First-principles data

Within r2SCAN+rVV10, 121Sb Mössbauer spectroscopy of SbSe4V [C2/m] is found to have a Sb IS vs. InSb of -0.80 mm/s, an eQV_zz(Sb) of -0.96 mm/s, a main component Vzz of the EFG tensor at Sb of 2.19 ×10²¹ V/m² and a ηQ(Sb) of 0.96. GeHf [Cmcm] was studied in r²SCAN, where its bulk resistivity times mean free path along the axis where the product is largest equals 27.0 ×10⁻¹⁶ Ω m². Within r2SCAN+rVV10, C4H2N5O6Rb [Pc] is found to have a minimum Rb–O interatomic distance of 2.88 angstrom. CrSnTaO6 [P-31c] was studied in r2SCAN+U, where its number of 5d electrons per tantalum atom in filled states equals 2.3, its centre of gravity of the occupied Ta 5d states with respect to the top of the valence band equals -4.37 eV, its number of 2p electrons per oxygen atom in filled states equals 5.0 and its centre of gravity of the occupied O 2p states with respect to the top of the valence band equals -3.01 eV. C9H12LiNO3 [P-1] was studied in r2SCAN+rVV10, where its main component Vzz of the EFG tensor at Li equals 0.09 ×10²¹ V/m², its ηQ(Li) equals 0.09, its magnitude of CQ(Li) equals 0.087 MHz, its Li NQR frequency ν_NQR (highest line) equals 0.044 MHz, its main component Vzz of the EFG tensor at N equals -5.15 ×10²¹ V/m² and its ηQ(N) equals 0.13. Cl6Cs2HgSr [Fm-3m] was studied in r2SCAN+rVV10, where its number of 5p electrons per cesium atom in filled states equals 6.0, its centre of gravity of the occupied Cs 5p states with respect to the top of the valence band equals -6.29 eV, its number of 5d electrons per mercury atom in filled states equals 10, its centre of gravity of the occupied Hg 5d states with respect to the top of the valence band equals -4.93 eV, its number of 3p electrons per chlorine atom in filled states equals 5.7 and its centre of gravity of the occupied Cl 3p states with respect to the top of the valence band equals -1.19 eV. PuCo2Si2 [I4/mmm] was studied in r²SCAN, where its lightness in the CIE L*a*b* color space equals 76, its a* coordinate in CIELAB color space equals 4, its CIELAB yellow-blue coordinate b* equals 3 and its CIELAB chroma equals 5. Hf3Ru4Sc [Pmmm] was studied in r²SCAN, where its bulk modulus B equals 197 GPa. B6Ba2H4O13 [P21] was studied in HSE06, where its calculated direct gap Eg^dir equals 7.23 eV and its calculated band gap with SOC equals 7.23 eV. Ag2CuY4Zn [R-3m] was studied in r²SCAN, where its imaginary part of the dielectric constant due to interband transitions at 0.5 eV equals 55, its imaginary part of the dielectric constant due to interband transitions at 0.75 eV equals 49, its imaginary part of the dielectric constant due to interband transitions at 1 eV equals 27, its imaginary part of the dielectric constant due to interband transitions at 1.25 eV equals 13, its imaginary part of the dielectric constant due to interband transitions at 1.5 eV equals 9.0 and its imaginary part of the dielectric constant due to interband transitions at 2 eV equals 8.6. Within r2SCAN+rVV10, Ba2Hg3Sb2 [C2/m] is found to have a V/N of 31.4 Å³ per atom. Within r²SCAN, HfN4Sr4 [P-1] is found to have an energy separation ΔE to the next valence band of 0.11 eV. Within r2SCAN+rVV10, Rb2Sn2BiP [P3m1] is found to have a V/N of 35.4 Å³ per atom. Within r2SCAN+rVV10, Cs2La2S6U [C2/m] is found to have an electron band mass of 7.00 m_e. C20H14N4 [P-1] was studied in r2SCAN+rVV10, where its hole effective mass mh* at 8° from [001] equals 1.8 m_e, its hole effective mass at 8 degrees from the direction perpendicular to the bc plane equals 6.4 m_e and its effective hole mass along a direction 4 degrees from the crystallographic b axis equals 10 m_e. Ge3Lu3Ni2 [Cmcm] was studied in r²SCAN, where its C44 equals 76.4 GPa, its C55 equals 75.6 GPa and its C66 equals 74.0 GPa.